Simulation summary

B3InP4 [Amm2] | MACE-MPA-0 (machine-learned potential) (remark: doubtful: it includes the strain energy of another functional's geometry) | E_form: 0.46 eV per atom
In3P2Sb [I-4m2] | DFT (PBEsol) | bulk modulus K: 57 GPa